ordered Zr0.5Ti0.5CoIrZn (P-4m2) was studied in r2SCAN meta-GGA, where its plasma frequency ωp equals 2.79 eV, its root-mean-square Fermi velocity equals 3.88 ×10⁵ m/s, its product of electrical resistivity ρ and carrier mean free path λ equals 25.9 ×10⁻¹⁶ Ω m², its lowest free-carrier plasma energy equals 2.20 eV, its maximum plasma frequency equals 3.69 eV and its best-axis ρλ equals 16.1 ×10⁻¹⁶ Ω m². Ni2Rh (P21/m) was studied in r2SCAN meta-GGA, where its plasma frequency ωp equals 5.56 eV, its root-mean-square Fermi velocity equals 3.84 ×10⁵ m/s, its product of electrical resistivity ρ and carrier mean free path λ equals 7.02 ×10⁻¹⁶ Ω m², its lowest free-carrier plasma energy equals 5.04 eV, its maximum plasma frequency equals 6.35 eV and its best-axis ρλ equals 5.49 ×10⁻¹⁶ Ω m². MgCuZn (Imma) was studied in r2SCAN meta-GGA, where its plasma frequency ωp equals 6.47 eV, its root-mean-square Fermi velocity equals 9.89 ×10⁵ m/s, its product of electrical resistivity ρ and carrier mean free path λ equals 12.4 ×10⁻¹⁶ Ω m², its lowest free-carrier plasma energy equals 6.20 eV, its maximum plasma frequency equals 6.71 eV and its best-axis ρλ equals 11.8 ×10⁻¹⁶ Ω m². Within r²SCAN+rVV10, CsCl-type yttrium antimonide is found to have a plasma frequency ωp of 3.71 eV, a root-mean-square Fermi velocity of 5.48 ×10⁵ m/s and a product of electrical resistivity ρ and carrier mean free path λ of 21.1 ×10⁻¹⁶ Ω m². La2Ni4BiSb3 (P-4m2) was studied in r2SCAN meta-GGA, where its plasma frequency ωp equals 3.46 eV, its root-mean-square Fermi velocity equals 4.78 ×10⁵ m/s, its product of electrical resistivity ρ and carrier mean free path λ equals 20.9 ×10⁻¹⁶ Ω m², its lowest free-carrier plasma energy equals 2.87 eV, its maximum plasma frequency equals 3.72 eV and its best-axis ρλ equals 17.7 ×10⁻¹⁶ Ω m². Cs2NiMnS4 (Fddd) was studied in r²SCAN+rVV10, where its plasma frequency ωp equals 1.79 eV, its root-mean-square Fermi velocity equals 3.18 ×10⁵ m/s, its product of electrical resistivity ρ and carrier mean free path λ equals 52.4 ×10⁻¹⁶ Ω m², its lowest free-carrier plasma energy equals 0.07 eV, its maximum plasma frequency equals 3.06 eV and its best-axis ρλ equals 18.0 ×10⁻¹⁶ Ω m². Within r2SCAN meta-GGA, La2Al2Ge (Cmcm) is found to have a plasma frequency ωp of 2.60 eV, a root-mean-square Fermi velocity of 4.08 ×10⁵ m/s, a product of electrical resistivity ρ and carrier mean free path λ of 31.2 ×10⁻¹⁶ Ω m², a lowest free-carrier plasma energy of 1.60 eV, a maximum plasma frequency of 3.66 eV and a best-axis ρλ of 15.9 ×10⁻¹⁶ Ω m². Within r2SCAN meta-GGA, LaPd9Bi2 (P4/mmm) is found to have a plasma frequency ωp of 2.95 eV, a root-mean-square Fermi velocity of 3.76 ×10⁵ m/s, a product of electrical resistivity ρ and carrier mean free path λ of 23.5 ×10⁻¹⁶ Ω m², a lowest free-carrier plasma energy of 2.23 eV, a maximum plasma frequency of 3.25 eV and a best-axis ρλ of 19.1 ×10⁻¹⁶ Ω m².